Calculated properties

Compound & Symmetry & Functional & Remark & ω$_{max}$(Γ) [cm⁻¹] \\
\hline
TaWRu$_4$Ir$_2$ & C2/m, monoclinic & PBEsol & without LO-TO splitting & 254 \\